* MoReSe4 [P-6m2]: MACE-MPA-0 (machine-learned potential) (remark: doubtful: it includes the strain energy of another functional's geometry) enthalpy of formation -0.38 eV/atom
* Ti2MnCo [P4/mmm]: DFT (r2SCAN) (remark: doubtful: it includes the strain energy of another functional's geometry) enthalpy of formation -0.31 eV/atom
* Mn4P [Pm-3m]: PET-OMat-S (machine-learned potential) (remark: not the ground state) enthalpy of formation 0.36 eV/atom
* ordered In0.5Ga0.5S [P-6m2]: SevenNet-l3i5 (machine-learned potential) (remark: doubtful: it includes the strain energy of another functional's geometry) enthalpy of formation -0.55 eV/atom
* Ca3Mn2Al7 [R-3m]: DFT-PBE enthalpy of formation -0.24 eV/atom
* BaSr2Cr2O6 [I4/mmm]: PBE+U enthalpy of formation -2.71 eV/atom
* Fe5CoPtMn [P4/mmm]: DFT-PBEsol (remark: doubtful) enthalpy of formation -0.03 eV/atom
* SrVAs2 [P21/c]: DFT (r2SCAN) enthalpy of formation -0.81 eV/atom